Sc$_{5}$SiSn$_{3}$ (space group P6$_{3}$/mcm), (10$\bar{1}$1) surface, outermost layer a half-occupied layer of Sc$_{2}$Si, subsurface Sn
functional: DFT (r2SCAN)
isotropic surface stress f (tensile positive): 0.9 N/m